## elimination of COF₂ from (H₃C)₃Si-OCF₃
CCSD(T) (PySCF, basis: def2-TZVPD, threshold: 0.0001) results
energy barrier: 1.611 eV

## Ga hopping along Si⁰-Si²⁺-O at a Si(001)/SiO2 interface, model A (entry 30: Si-Si 2.39 Å, Si-O-Si 141°)
DFT-HSE06 results
ΔE_f referenced to the same atom in the Si crystal: 2.83 eV
energy after the jump minus energy before: -0.940 eV
diffusion barrier: 0.47 eV

## (11-23) grain boundary of ruthenium
r2SCAN (CP2K, on a learned potential's structure, transmission mesh ang: 130) results
resistance-area product: 0.625 fΩ m²

## coincidence site lattice boundary in copper (Σ27, (115) boundary plane)
DFT-r2SCAN results
grain boundary energy (GBE): 0.81 J/m²
grain boundary expansion: 0.174 Å
resistance-area product: 0.082 fΩ m²

## Cu Σ5(310) GB with C_i (site 1) + O_i (site 2) + C_Cu (loose site)
r2SCAN (CP2K, on a learned potential's structure) results
resistance-area product: 2.335 fΩ m²

## Ru (10-13) GB + S interstitial (site #1)
r2SCAN (VASP, on a learned potential's structure, cutoff ev: 450, mesh ang: 32, semicore: True) results
segregation energy per point defect: -0.79 eV

## a Σ11(113) grain boundary in Ir with Si in hole 1 and C in hole 2 and B in hole 3, in a 2-fold cell
r2SCAN (CP2K, on a learned potential's structure, mesh ang: 28, transmission mesh ang: 130) results
resistance-area product: 1.003 fΩ m²

## Rh Σ5(210) grain boundary with C at interstitial site 1
LDA (VASP, on a learned potential's structure, mesh ang: 32) results
segregation energy per point defect: -0.42 eV
grain boundary energy (GBE): 1.28 J/m²